Compound, Space group, System, observed, Functional, Remark, Result
Sr2RuZrO6, "P4/mmm, tetragonal", -, -, MACE-MPA-0 (machine-learned potential), -, lowest zone-centre optic mode frequency (negative when imaginary) -79.24 cm^-1
Cd2SeTe, R3m, -2% biaxial strain in the (0001) plane, -, PET-MAD-S 1.6+D3(BJ) (machine-learned potential), -, lowest zone-centre optic mode frequency (negative when imaginary) 31.46 cm^-1
ordered Cd0.625Mg0.375Te, "Cm, monoclinic", -, -, PET-OMAD-S (machine-learned potential), -, lowest zone-centre optic mode frequency (negative when imaginary) 22.42 cm^-1
ZrRu2N3, "I4/mmm, tetragonal", -, -, MACE-MPA-0 (machine-learned potential), -, lowest zone-centre optic mode frequency (negative when imaginary) -281.5 cm^-1
Th3Ge2, P4/mbm, -, -, PET-OMat-S (machine-learned potential), -, lowest zone-centre optic mode frequency (negative when imaginary) 62.72 cm^-1
aluminum diboride, "P6/mmm, hexagonal", (10-10) in-plane biaxial strain of +1.5%, -, WC, -, lowest zone-centre optic mode frequency (negative when imaginary) 273.4 cm^-1
AuInO2, "R-3m, rhombohedral", same cell size and shape as AgInO2, -, DFT (PBEsol), -, lowest zone-centre optic mode frequency (negative when imaginary) 94.80 cm^-1
Mg2Zn2SeTe3, "R3m, rhombohedral", -, -, PET-OMAD-S (machine-learned potential), -, lowest zone-centre optic mode frequency (negative when imaginary) 29.23 cm^-1
Sr3Nb2SnO9, "P4/mmm, tetragonal", -, -, MACE-MPA-0 (machine-learned potential), -, lowest zone-centre optic mode frequency (negative when imaginary) 10.28 cm^-1
LiAgClBr, "P4/mmm, tetragonal", -, -, MACE-MPA-0 (machine-learned potential), -, lowest zone-centre optic mode frequency (negative when imaginary) -165.5 cm^-1
α-cuprous aluminum tetrachloride, -, -, -, PET-OMat-S (machine-learned potential), -, lowest zone-centre optic mode frequency (negative when imaginary) 50.82 cm^-1
NiAg, "P-6m2, hexagonal", -, -, PET-OMat-S (machine-learned potential), -, lowest zone-centre optic mode frequency (negative when imaginary) 97.12 cm^-1
Fe3CoNi8, "Pmmm, orthorhombic", -, -, SevenNet-l3i5 (machine-learned potential), -, lowest zone-centre optic mode frequency (negative when imaginary) 101.0 cm^-1
InAlAsBi, P3m1, on the lattice of InAlAsSb, -, DFT-LDA, -, lowest zone-centre optic mode frequency (negative when imaginary) 13.39 cm^-1
CaCdCl4, -, "sheet, -3% uniaxial strain in its plane, at right angles to a shortest lattice vector", -, DFT (PBE), -, lowest zone-centre optic mode frequency (negative when imaginary) 52.71 cm^-1
scandium aluminate, "Cm, monoclinic", -, -, MACE-MPA-0 (machine-learned potential), -, lowest zone-centre optic mode frequency (negative when imaginary) 51.12 cm^-1
TiTaRu2, "Fm-3m, cubic", under an applied pressure of 6 GPa, -, revPBE, -, lowest zone-centre optic mode frequency (negative when imaginary) 171.4 cm^-1
GaAl3O6, R3, +1.5% biaxial strain in the (0001) plane, -, DFT-LDA, -, lowest zone-centre optic mode frequency (negative when imaginary) 216.5 cm^-1
Ba2TiNbO6, "P4/mmm, tetragonal", -, -, MACE-MPA-0 (machine-learned potential), -, lowest zone-centre optic mode frequency (negative when imaginary) -99.39 cm^-1
ordered MoS1.5Se0.5, "P3m1, trigonal", -, -, PET-OMAD-S+D3(BJ) (machine-learned potential), -, lowest zone-centre optic mode frequency (negative when imaginary) 37.89 cm^-1
SnZnO2, "P4mm, tetragonal", -, -, PBE+D3(BJ), -, lowest zone-centre optic mode frequency (negative when imaginary) 144.5 cm^-1
InGaPSb, Pmm2, -, -, PBE+D3+SOC, -, lowest zone-centre optic mode frequency (negative when imaginary) 54.96 cm^-1
Cd3ZnTe4, P3m1, -, -, PET-OMAD-S (machine-learned potential), -, lowest zone-centre optic mode frequency (negative when imaginary) 25.32 cm^-1
1T-hafnium disulfide, -, -, -, CHGNet 0.3.0+D3(BJ) (machine-learned potential), -, lowest zone-centre optic mode frequency (negative when imaginary) 142.6 cm^-1
tetragonal lead titanate, "P4mm, tetragonal", (100) in-plane biaxial strain of +2.4%, "unstrained PbTiO3 (P4mm): electronic permittivity = 7 (300 K); unstrained PbTiO3 (tetragonal, P4mm): refractive index = 2.75 (at 589 nm)", DFT (PBE), -, lowest zone-centre optic mode frequency (negative when imaginary) 90.29 cm^-1; mean clamped-ion dielectric constant 5.951; directionally averaged long-wavelength refractive index 2.439
Ga2Al3N2As3, "Cm, monoclinic", -, -, MACE-MPA-0+D3(BJ) (machine-learned potential), doubtful: it relaxed to a cell whose proportions differ from the given one's by over 8%, lowest zone-centre optic mode frequency (negative when imaginary) 63.65 cm^-1
ScCu2GaO4, P-3m1, -, -, MACE-MPA-0 (machine-learned potential), -, lowest zone-centre optic mode frequency (negative when imaginary) 51.14 cm^-1
B3 magnesium sulfide, -, +1.5% uniaxial strain parallel to [111], -, SCAN, -, lowest zone-centre optic mode frequency (negative when imaginary) 329.7 cm^-1
L10 NiCu, -, -, -, DFT (PBEsol), -, lowest zone-centre optic mode frequency (negative when imaginary) 202.5 cm^-1
ordered In0.25Ga0.75S, "P3m1, trigonal", -, -, PET-OMAD-S+D3(BJ) (machine-learned potential), -, lowest zone-centre optic mode frequency (negative when imaginary) 25.51 cm^-1
Bi2SSeTe, -, "2D sheet, biaxially strained in plane by -0.75%", -, PET-OMat-S (machine-learned potential), -, lowest zone-centre optic mode frequency (negative when imaginary) 39.94 cm^-1
Sn2GeSiO8, "Cmmm, orthorhombic", -, -, DFT (PBEsol), -, lowest zone-centre optic mode frequency (negative when imaginary) 120.5 cm^-1; mean clamped-ion dielectric constant 4.358; directionally averaged long-wavelength refractive index 2.088